1. Ba2Cu2HfSe5 in C2/m, (10-1) surface, ending in Cu over Se, from the bulk band edges: r²SCAN+rVV10 electron affinity χ 4.42 eV